When S substituting for Co at the Σ9 (221)[1-10] symmetric tilt grain boundary in fluorite CoSi2 (solute coverage of one atom per 1.27 nm²) is calculated with PBEsol (remark: not checked against measurements), the segregation energy from a substitutional site in bulk CoSi2 (negative if bound) (most stable site) is -0.03 eV.
We ran RPBE on B substituting for Si at the coincidence interface of Si-terminated CoSi2(111) with N-terminated WC-type TaN(0001) (one solute atom per 0.86 nm², matched at 7:12 surface cells, rotated by 10.9°, TaN strained by -2.2% and -2.2%) (remark: not checked against measurements; an idealized interface, with no sites tried inside the TaN; a lower structure may exist; the clean interface may be only metastable; the solute relaxes over 1 Å off that site) and found that its segregation energy from a substitutional site in bulk CoSi2 (negative if bound) (most stable site) is -0.97 eV.